1. cubic IrSiV (F-43m, no. 216): r2SCAN+rVV10 net magnetic moment μ 0.0 μB per atom
2. hexagonal CaMg₂ (P6/mmm, no. 191), nonmagnetic calculation: DFT-PBE modulus of rigidity (G) 15 GPa, Young's modulus 38 GPa [experiment: CaMg2 (P63/mmc): shear modulus = 21.3 GPa (Voigt average from measured stiffnesses)]